{"compound": "Na2Al2SiAs", "space_group": "P4mm", "method": "DFT-PBE", "formation energy [eV atom⁻¹]": -0.21}
{"compound": "LaLuAl2O6", "space_group": "P4/mmm", "method": "DFT-PBE", "formation energy [eV atom⁻¹]": -3.22}
{"compound": "RbCrSe2O8", "space_group": "P-3m1", "method": "PBE+U", "formation energy [eV atom⁻¹]": -1.54}
{"compound": "PbGa2H2", "space_group": "P-3m1", "method": "LAK", "remark": "doubtful: it includes the strain energy of another functional's geometry", "formation energy [eV atom⁻¹]": 0.18}
{"compound": "YGaAlN3", "space_group": "P3m1", "method": "PET-OMat-S (machine-learned potential)", "formation energy [eV atom⁻¹]": -0.97}
{"compound": "Tl2SnSe3", "space_group": "P-1", "method": "DFT-PBE", "remark": "doubtful: it includes the strain energy of another functional's geometry", "formation energy [eV atom⁻¹]": -0.36}
{"compound": "KAlZr2O6", "space_group": "Amm2", "method": "SevenNet-l3i5 (machine-learned potential)", "formation energy [eV atom⁻¹]": -2.79}
{"compound": "AsPS3", "space_group": "C2/m", "method": "PBE+D3(BJ)", "formation energy [eV atom⁻¹]": -0.16}
{"compound": "Sr2AuCrO4", "space_group": "P4/mmm", "method": "DFT (r2SCAN)", "remark": "not the ground state; doubtful: it includes the strain energy of another functional's geometry", "formation energy [eV atom⁻¹]": -2.04}
{"compound": "CdGeO2Br2", "space_group": "Pmm2", "method": "PBE+D3(BJ)", "formation energy [eV atom⁻¹]": -1.06}
{"compound": "PdNi3", "space_group": "Cmmm", "method": "DFT-PBEsol", "formation energy [eV atom⁻¹]": 0.06}
{"compound": "Li4Mg2PbSn", "space_group": "R-3m", "method": "DFT-PBE", "formation energy [eV atom⁻¹]": -0.30}
{"compound": "Al4N3As", "space_group": "Pmm2", "method": "DFT-PBEsol", "remark": "doubtful: it includes the strain energy of another functional's geometry", "formation energy [eV atom⁻¹]": -0.95}
{"compound": "PtPd2NiSi2", "space_group": "P3m1", "method": "DFT-PBEsol", "formation energy [eV atom⁻¹]": -0.59}
{"compound": "GaAlP2", "space_group": "R3m", "method": "DFT-PBE", "formation energy [eV atom⁻¹]": -0.53}
{"compound": "NbPBr", "space_group": "P-6m2", "method": "DFT (LDA)", "remark": "doubtful: it includes the strain energy of another functional's geometry", "formation energy [eV atom⁻¹]": -0.76}